{"compound": "bridgmanite (magnesium metasilicate)", "space_group": "#62", "system": "self-trapped hole (STH)", "method": "r2SCAN", "stabilisation energy of the self-trapped state [eV]": 0.83, "Et − Ev [eV]": 2.32, "lattice deformation energy [eV]": 1.49, "activation energy for hopping [eV]": 0.13}